| formula | symmetry | functional | volume [Å³ per atom] |
|---|---|---|---|
| ordered YIn<sub>1.5</sub>Al<sub>1.5</sub> | Pmmm | HSE12s | 21.9 |